DFT results

HISS run on a Ge dangling bond (backed by three Ge) near the interface of GeO2 on Ge(001), 1.5 Å into the Ge from interface 2, total charge 0, reaction: Ge-H → bare Ge + H in a nearby bond (remark: one path at one site in one model; may include a change elsewhere in the stack; more than one step, with one saddle converged; the products have a lower arrangement; not checked against measurements) finished: back-reaction barrier, E_b,rev = 0.57 eV